First-principles data

monoclinic PdSnBiSb (space group Pm, monoclinic) was studied in hybrid DFT (HSE06), where its calculated E_g equals 0.00 eV.
Within M05, monoclinic Rb2PbCd2Se4 (space group C2/m, monoclinic) (at 4 GPa) is found to have a calculated E_g of 2.88 eV.
orthorhombic HfPtO4 (space group Cmmm, orthorhombic) (started as Cmmm) was studied in sX-LDA, where its calculated E_g equals 2.09 eV.
GaInPAs (space group Pmm2) was studied in B1WC, where its calculated E_g equals 1.11 eV.
W4Mo3 (space group I4/mmm) was studied in TASK, where its calculated E_g equals 0.00 eV.
Sr2RuAlS6 (space group Fm-3m) was studied in WC, where its calculated E_g equals 0.00 eV.
tetragonal InPd6Te (space group P4/mmm, tetragonal) was studied in r2SCAN+SOC, where its calculated E_g equals 0.00 eV.
Within hybrid DFT (HSE06), hexagonal SrAg3Al2 (space group P6/mmm, hexagonal) is found to have a calculated E_g of 0.00 eV.